Calculated properties

Crystal  System  Functional  Remark  O 1s binding energy shift in the initial-state approximation, relative to the O mean in the pristine film [eV]  O 1s binding energy shift without final-state effects, relative to the same atom in the absence of the defect [eV]
amorphous form of InGaZnO<sub>4</sub>  O atom (bonded to 1 In, 2 Ga and 1 Zn; 2.69 Å from the defect) at an O vacancy holding one H (charge -1; as H on metal; the missing O was bonded to 2 Ga and 1 Zn; nearest metals Ga at 1.9 Å, Zn at 2.1 Å, Ga at 2.7 Å, Ga at 3.1 Å and Zn at 3.4 Å)  DFT (r2SCAN)  not checked against measurements; a learned potential made the glass; it may ionize in a larger cell; metals trap two of the electrons, and in HSE06 such forms are almost never as stable as charge +1; without the cell's charged background, about 0.2 eV higher per unit of positive charge; with the core hole its sign may differ  0.42  0.09